Calculated properties

triclinic (NH$_4$)$_4$KMgZn$_6$In$_2$F$_{21}$ (001) surface [P1, #1] / r2SCAN / surface energy γ 0.41 J/m²
tetragonal Cs$_2$K [I4/mcm, #140] / r2SCAN / ρ 1.51 g/cc / energy relative to competing phases 16 meV atom⁻¹ / E$_{coh}$ per atom 0.73 eV per atom
SrZr4N6 [P2/m] / r2SCAN / E$_{form}$ -1.74 eV per atom
HgIr2Se4 [P2/m] / r2SCAN / rigidity modulus 14 GPa / elastic modulus (E) 38 GPa
monoclinic RbTaTeO$_6$ [P2/c, #13] / HSE06 / E$_{form}$ -2.00 eV per atom
orthorhombic ordered Ga$_{0.5}$Al$_{0.5}$Te [Cmc2$_1$, #36], neutral Al monovacancy (VAl), at the Al-rich extreme / r2SCAN+rVV10 / E$_f$ 2.06 eV
hexagonal Au$_2$In$_3$ [P6$_3$/mmc, #194] / r2SCAN / ρ 10.59 g/cc / energy relative to competing phases 2 meV atom⁻¹ / E$_{coh}$ per atom 3.11 eV per atom / DOS(E$_F$) 0.36 per eV per atom
CaMg4Te5 [R-3m] / the study of doping limits (r2SCAN+rVV10, against HSE06's band edges) / lowest Fermi level attainable by p-type doping, referenced to the VBM -0.09 eV / n-type Fermi-level pinning position below the conduction band edge -0.57 eV